LaHgI5 (Pm)
functional: r2SCAN+rVV10
remark: or more
largest principal effective mass of holes: 50 m_0